Computed values

Task: estimate the PBEsol result for CoFe (space group Imma).
Answer: length of lattice vector a 2.792 Å, lattice parameter b 3.949 Å, c-axis lattice parameter 7.937 Å, density 8.711 g/cm^3, average distance from each atom to its closest neighbor 2.414 Å and minimum distance between any two atoms 2.414 Å
Measurements on CoFe (wairauite, Pm-3m) find a density of 8.2 g/cm³.

Q: What does PET-OMAD-S+D3(BJ) (machine-learned potential) give for a sheet of WMoS4 (space group Pmma) (2 layers)?
A: The cleavage energy E_cl is 0.93 J/m².

Task: estimate the PBEsol result for a (010) slab of WMn (space group Cmmm) (12.8 Å thick layer).
Answer: average distance from each atom to its closest neighbor 2.547 Å, vertical distance between the film's topmost and bottommost nuclei 10.71 Å and minimum distance between any two atoms 2.537 Å

Task: estimate the PBEsol result for a (100) slab of orthorhombic platinum silicide (5.6 Å thick layer).
Answer: vacuum work function 5.20 eV
Experiment gives PtSi (Pnma) a work function of 5.4 eV (300 K).